First-principles data

r2SCAN meta-GGA predicts that a (0001)-oriented surface of hexagonal rhenium (Re) (P6_3/mmc) (6.7 Å thick film) has a mean density of states in a window of roughly ±0.2 eV centred on EF of 0.969 states/eV per atom.

GGA-PBE predicts that Cd substituting for Sc (12-fold site) in ScBAs2 (Cm) (1 in 9) has a substitution energy of 2.79 eV.

PBE0 predicts that W substituting for Ta (site 1 of 2) in YLuTa2O8 (C2) (1 in 4) has a calculated largest eigenvalue gap in the neighborhood of the Fermi level of 2.904 eV, a calculated ε(lowest unoccupied) − ε(highest occupied) of 2.567 eV, a net spin magnetic moment per cell of 1 Bohr magnetons and a largest on-site spin moment of 0.764 Bohr magnetons.

rev-vdW-DF2 predicts that a film with its surfaces parallel to the (11-20) planes of hafnium diboride (HfB2) (around 8 Å in thickness) has a mean density of states in a window of roughly ±0.2 eV centred on EF of 0.438 states/eV per atom.

GGA-PBEsol gives a Sb atom occupying a Te lattice site in rhombohedral silver aluminium telluride (AgAlTe2) (R-3m) (substituted fraction x = 1/14) an a-axis lattice constant of 4.050 angstrom, a lattice parameter c of 20.04 angstrom, an average distance from the dopant site to its 6 nearest neighbors of 2.840 angstrom and a relative change in volume per atom of -0.293 %.

In the lab, Ag (Fm-3m) shows a mean surface energy of 1.14 J/m² (crystal-vapor). SCC-DFTB (tight binding) predicts that the (11-20) surface of Ag (R-3m) (8.6 Å film) has a surface energy σ of 1.22 J m⁻².

PBE+D3(BJ) gives a sheet of 2H-TaS2 (P63/mmc) (1 layer) a cleavage energy Ecl of 0.53 J m⁻².

GGA-PBE gives a neutral Se monovacancy (site 4 of 4) in monoclinic SnGe3Se4 (Pm) (32-atom supercell, referenced to the pure elements) (remark: doubtful: it includes the strain energy of another functional's geometry) a ΔEf of 2.06 eV.

GGA-PBE gives the (110) surface of CsTlClI (P4mm) (3.5 Å film) a mean nearest-neighbor separation of 3.181 angstrom, a film thickness (nucleus to nucleus) of 0.000 angstrom and a shortest interatomic distance of 2.806 angstrom.

PBE+D3(BJ) predicts that orthorhombic ZrHfN2Br2 (Pmm2) has a volume per atom of 21.2 Å^3/atom.

r2SCAN meta-GGA predicts that a neutral Y vacancy (next to 3 Mg and 9 Y) in MgY (P-6m2) (24-atom cell) has an average outward movement of the atoms coordinating the defect site of -0.015 angstrom and a largest displacement magnitude among host-lattice atoms of 1.034 angstrom.

GGA-PBEsol predicts that monoclinic Ga2PAs (001) (C2/m) (13.4 Å thick film) has a surface energy σ of 0.96 J m⁻².

GGA-PBEsol gives the (11-20) surface of PdTeSe (P3m1) (3.9 Å film) a calculated band gap of 0.15 eV.

PBE+D3(BJ) predicts that a neutral S monovacancy (site 2 of 6) in trigonal Mo4S6SeTe (P3m1) (36-atom supercell, referenced to the pure elements) has a ΔEf of 3.39 eV.

PET-OMat-S (machine-learned potential) predicts that a P atom occupying a S lattice site in rhombohedral CdMgSSe (R3m) (substituted fraction x = 1/7) has a substitution energy of 2.12 eV.

GGA-PBE predicts that monoclinic Ni2GeSi (010) (P2_1/m) (5.1 Å thick film) has a mean density of states in a window of roughly ±0.2 eV centred on EF of 0.462 states/eV per atom.